Simulation summary

crystal, system, functional, VBM depth below vacuum [eV]
ZrO2 (zirconium oxide), "thin film exposing the (010) face, about 8 Å thick, with Ti for the outermost Zr", TPSS, 5.0